hcp barium, relaxed from Cmcm; RPA@r²SCAN (remark: doubtful: it includes the strain energy of another functional's geometry); E − E_bcc 14.92 meV/atom
cubic niobium (Fd-3m); EAM (force field); E − E_bcc 313.9 meV/atom
cubic vanadium (Im-3m), R-3m symmetry prior to optimization; RPA@r²SCAN; E − E_bcc 0.40 meV/atom